Simulation summary

formula	space group	case	theory	result
Ni2In3	P-3m1	-	MS1	density of states N(E) averaged over approximately EF ± 0.2 eV 0.315 states/eV per atom
tetragonal NdNb2Al4	I4/mmm	-	PET-OMat-S (machine-learned potential)	C44 60.27 GPa; ν_VRH 0.222; aggregate compressional wave velocity VP 5.959 km s⁻¹; shear sound speed (polycrystalline) 3.560 km s⁻¹; Debye temperature derived from elastic moduli 438.4 K
orthorhombic Cu2ZnZrSe4	Ama2	-	DFT-r2SCAN	formation energy -0.78 eV atom⁻¹
orthorhombic HfRhPb	Pnma	with the lattice vectors of HfRhGe	PET-OMAD-S (machine-learned potential)	G_Hill 58.03 GPa; E_Hill 163.1 GPa; ν_VRH 0.405; aggregate compressional wave velocity VP 4.645 km s⁻¹; shear sound speed (polycrystalline) 1.858 km s⁻¹; Debye temperature derived from elastic moduli 248.2 K
orthorhombic LuAlC	Cmcm	-	DFT-HSE06	calculated band gap Eg 0.00 eV
orthorhombic InAl4AsSb4	Imm2	-	evGW0@PBEsol	calculated minimum direct band gap 1.662 eV
tetragonal Sn2GeC	I-42d	-	DFT-r2SCAN	formation energy 0.50 eV atom⁻¹
monoclinic LiH3O2	C2/m	(001) biaxial strain, ε = -1.5%	r²SCAN+D3(BJ)	electron effective mass m* 0.55 m₀
cubic FeCo2Pb	Fm-3m	with the lattice vectors of FeCo2Ga	HISS	density of states N(E) averaged over approximately EF ± 0.2 eV 0.149 states/eV per atom; spin polarization near the Fermi level 32.69 %; maximum spin magnetic moment on a single atom 3.359 Bohr magnetons
tetragonal Ca2NiAu3Ga4	P-4m2	(100) biaxial strain, ε = +3.6%	r²SCAN+rVV10	mean in-plane stress σ∥ (positive = tensile) 3.042 GPa
monoclinic Sr2AgTl	P2_1/m	-	DFT-r2SCAN	bulk modulus 28 GPa
MgY2Ag	Fm-3m	-	OFR2	density of states N(E) averaged over approximately EF ± 0.2 eV 1.057 states/eV per atom; mean Fermi velocity ⟨vF⟩ 2.918 10⁵ m/s; structural energy difference relative to the P4/mmm form 47.56 meV atom⁻¹